DFT results

Compound  Symmetry  Case  Method  Result
AuSn2  Fm-3m  -  DFT (PBE)  DOS near E$_{F}$ (about ±0.2 eV) 0.576 states/eV per atom
PbReSe4  P3m1  at 0.5 GPa  DFT (LDA)  DOS near E$_{F}$ (about ±0.2 eV) 0.808 states/eV per atom; spin polarization near E$_{F}$ 10.91 %; largest atomic spin magnetic moment 0.602 μ_B